DFT results

r2SCAN with spin-orbit coupling run on tetragonal NiHgCs₂Cl₆ (space group No. 139) finished: conduction-band-edge spin splitting calculated with r²SCAN = 0.000 meV, r²SCAN spin-splitting energy ΔE at the VBM = 0.000 meV, linear spin-splitting coefficient at the conduction band minimum (r2SCAN) = 0.00 eV Å, coefficient of the k-linear term in the valence-band-edge spin splitting calculated with r2SCAN = 0.00 eV Å, valence-band-edge valley splitting calculated with r²SCAN = 0.000 meV
r2SCAN with spin-orbit coupling run on Pt2SeBr2 (space group I-4m2) finished: conduction-band-edge spin splitting calculated with r²SCAN = 147 meV, r²SCAN spin-splitting energy ΔE at the VBM = 22 meV, valence-band-edge valley splitting calculated with r²SCAN = 22 meV
r2SCAN with spin-orbit coupling run on defect chalcopyrite Al₂HgSe₄ (space group No. 82) finished: conduction-band-edge spin splitting calculated with r²SCAN = 0.000 meV, r²SCAN spin-splitting energy ΔE at the VBM = 1 meV, spin-orbit split-off energy Δ_SO (r2SCAN) = 0.354 eV, linear spin-splitting coefficient at the conduction band minimum (r2SCAN) = 0.04 eV Å, coefficient of the k-linear term in the valence-band-edge spin splitting calculated with r2SCAN = 0.09 eV Å
r2SCAN with spin-orbit coupling run on NaLaGeI6 (space group P312) finished: conduction-band-edge spin splitting calculated with r²SCAN = 26 meV, fraction of the valence-band-edge spin texture along a single axis (r2SCAN) = 49 %, r²SCAN spin-splitting energy ΔE at the VBM = 52 meV, r2SCAN-calculated Rashba SOC parameter α of the VB edge = 0.30 eV Å, valence-band-edge valley splitting calculated with r²SCAN = 0.000 meV